Simulation summary

PET-MAD, anharmonic (SCPH), on a structure that the potential relaxed and DFT didn't run on GeB₅O₇F₃ (space group Cc, #9), temperature: 300 finished: anharmonicity measure σ^A at 300 K without zero-point motion (SCPH, machine-learned potential) = 0.22
PET-MAD, anharmonic (SCPH), on a structure that the potential relaxed and DFT didn't run on galena (PbS), temperature: 300 finished: anharmonicity measure σ^A at 300 K without zero-point motion (SCPH, machine-learned potential) = 0.38